crystal, space group, case, functional, remark, result
Re, P63/mmc, "free-standing 4.02 nm thick (0001) film, 18 atomic layers", PBEsol + non-self-consistent spin-orbit coupling on rescaled r2SCAN geometries, a lower magnetic state may have been missed, Fermi-level DOS per atom 0.625 states/(eV atom)
titanium disilicide, #70, "W randomly substituted for Ti, defect-to-lattice-site ratio 11.9:100, corresponding to 36% of the titanium positions", LDA on PBEsol geometries, -, Fermi-level DOS per atom 0.35 states/(eV atom)
rhodium, #225, "Nb randomly substituted for Rh, N_defects/N_sites = 2.9/100", GGA-PBEsol, -, Fermi-level DOS per atom 1.2 states/(eV atom)
cobalt, #225, "freestanding nanowire (growth direction [111], diameter 0.47 nm), 10 atoms/cell", RPBE on rescaled PBEsol geometries, partly reconstructed from the ideal cut; a lower magnetic state may have been missed, Fermi-level DOS per atom 0.869 states/(eV atom)
Al3Hf, I4/mmm, "free-standing 0.44 nm diameter [001] nanowire, D022 structure, 8 atoms per repeat, as Al6Hf2", RPBE on rescaled r2SCAN geometries, partly reconstructed from the ideal cut, Fermi-level DOS per atom 0.334 states/(eV atom)
copper dialuminide, #140, "freestanding 0.75-nm-thick (101)-oriented thin film, 12 atomic layers, Al termination top and bottom, bulk-truncated d_12(Al–Cu) = 0.34 Å, ordered F adatoms (4.3 nm⁻²) on the top face only", PBEsol on rescaled r2SCAN geometries, -, Fermi-level DOS normalized per conductor atom 0.484 states/(eV atom)
titanium trialuminide, #139, "random distribution of interstitial carbon, D0₂₂ structure, 6.2 defects per 100 lattice sites", r2SCAN on PBEsol geometries, -, Fermi-level DOS per atom 0.31 states/(eV atom)
Os2Al3, I4/mmm, "free-standing 0.66 nm thick (110) film, 3 atomic layers", PBEsol on rescaled r2SCAN geometries, -, Fermi-level DOS per atom 0.885 states/(eV atom)
Zr4Al3, #191, "Al randomly substituted for Zr, defect-to-lattice-site ratio 6.2:100, corresponding to 11% of the zirconium positions", LDA on PBEsol geometries, -, Fermi-level DOS per atom 0.54 states/(eV atom)
Pt2Al3, P-3m1, "free-standing 0.42 nm thick (01-12) film, 6 atomic layers", PBEsol + non-self-consistent spin-orbit coupling on rescaled r2SCAN geometries, -, Fermi-level DOS per atom 0.433 states/(eV atom)
amorphous Ni45Al30N25, -, "melt-quenched, begun with parallel moments", r2SCAN on PBEsol geometries, "its elements have begun to separate, so it may depend on the cell's size; this functional tends to overestimate metals' moments; a learned potential made the glass", g(E_F) 0.42 states/(eV atom)
tantalum, #229, "Sb randomly substituted for Ta, N_defects/N_sites = 3.0/100", GGA-PBEsol, -, Fermi-level DOS per atom 1.2 states/(eV atom)
ruthenium aluminide, #221, "Mg randomly substituted for Ru, defect-to-lattice-site ratio 11.8:100, corresponding to 24% of the ruthenium positions", r2SCAN on PBEsol geometries, -, Fermi-level DOS per atom 0.31 states/(eV atom)
Cu3Al, Pmmn, "free-standing 0.77 nm diameter [010] nanowire, with the a axis shorter than b, 20 atoms per repeat, as Al5Cu15", RPBE on rescaled r2SCAN geometries, -, Fermi-level DOS per atom 0.526 states/(eV atom)
purple plague, #225, "freestanding nanowire (growth direction [110], diameter 1.16 nm), 25-atom Al16Au9 repeat unit", PBEsol on rescaled r2SCAN geometries, -, Fermi-level DOS per atom 0.468 states/(eV atom)
ScAl, #221, "freestanding 0.68-nm-thick (111)-oriented thin film, 7-atomic-layer slab with two Al-terminated surfaces", r²SCAN, -, Fermi-level DOS per atom 0.496 states/(eV atom)
Al3Ir, P63/mmc, "free-standing 1.6 nm diameter [2-1-10] nanowire, 56 atoms per repeat, as Al42Ir14", PBEsol + non-self-consistent spin-orbit coupling on rescaled r2SCAN geometries, partly reconstructed from the ideal cut; a slightly lower magnetic state may exist, Fermi-level DOS per atom 0.304 states/(eV atom)
NiAl, Pm-3m, "randomly placed Ir atoms on Ni sites, 2.8 per 100 lattice sites, or 6% of the Ni sites", GGA-PBEsol, -, Fermi-level DOS per atom 0.41 states/(eV atom)
Pd2Al3, #164, "freestanding nanowire (growth direction [2-1-10], diameter 0.58 nm), 7-atom Al4Pd3 repeat unit", r²SCAN, -, Fermi-level DOS per atom 0.572 states/(eV atom)
dimolybdenum nitride, #141, "freestanding 0.85-nm-thick (100)-oriented thin film, 4-atomic-layer-thick film", PBEsol on rescaled r2SCAN geometries, -, Fermi-level DOS per atom 0.549 states/(eV atom)
copper, #225, "Co randomly substituted for Cu, 2.9 per 100 host sites, ferromagnetic initial configuration", GGA-PBEsol, a cell was relaxed with other moments than it ended with, Fermi-level DOS per atom 0.35 states/(eV atom)
Ni2Al3, #164, "freestanding nanowire (growth direction [0001], diameter 1.19 nm), 40-atom Al24Ni16 repeat unit", PBEsol on rescaled r2SCAN geometries, -, Fermi-level DOS per atom 0.502 states/(eV atom)
Al2Sc, Fd-3m, "free-standing 1.83 nm thick (100) film, 19 atomic layers, both faces Al-terminated", r²SCAN, -, Fermi-level DOS per atom 0.521 states/(eV atom)
Al3Sc, Pm-3m, "free-standing 3.07 nm thick (111) film, 13 atomic layers, with 3.5 F atoms/nm² adsorbed in an ordered layer on the top face", RPBE on rescaled r2SCAN geometries, -, Fermi-level DOS normalized per conductor atom 0.358 states/(eV atom)